Simulation summary

According to r2SCAN, Co3 Ir1 Ti2 (R-3m) has a volume of 13 Å³/atom.